Calculated properties

- HfZr2S3Te3 (space group Cm), +2.4% biaxial strain in the (001) plane, other dimensions held: r²SCAN+D3(BJ) energy relative to the unstrained cell 10.27 meV/atom, mean in-plane stress, positive in tension 2.557 GPa
- Ga₂Al₂N₃P (space group Cm, no. 8), -1% uniaxial strain parallel to [001]: PET-OMat-S (machine-learned potential) energy relative to the unstrained cell 0.786 meV/atom, uniaxial stress, positive in tension -1.870 GPa